Within HSE06@PBE, a sheet of ZrPtS2Se2 (remark: doubtful) is found to have a CBM depth below vacuum of 5.02 eV.
Within PBE, a sheet of MoTe2 is found to have a CBM depth below vacuum of 3.79 eV.
A nanosheet of Cl₂Zn (biaxially strained in plane by -2%) was studied in r2SCAN+D3(BJ), where its CBM depth below vacuum equals 2.70 eV.
A nanosheet of CdMoO₆Se (biaxially strained in plane by -1.5%) was studied in WC, where its CBM depth below vacuum equals 5.39 eV.
Within PBEsol+D3(BJ), a nanosheet of Mg₂OSe₆Sn (remark: doubtful) is found to have a CBM depth below vacuum of 4.63 eV.
Within AM05, a nanosheet of Bi₂MnS₄ is found to have a CBM depth below vacuum of 4.51 eV.
Within HSE06, a sheet of Zr2TiS3Se3 (remark: doubtful) is found to have a CBM depth below vacuum of 5.04 eV.
A nanosheet of ordered W₀.₅Mo₀.₅S₂ was studied in HSE06@PBE, where its CBM depth below vacuum equals 3.60 eV.